Calculated properties

| Formula | Space group | System | Method | Result |
|---|---|---|---|---|
| NbPdSi | Pnma, orthorhombic | Pt(Pd) defect, 1 of 8 replaced | HSE | ΔE_sub -0.46 eV |
| Cd4HgO5 | C2/m | (100) surface, 14.4 Å film | HSE | electron affinity 4.59 eV |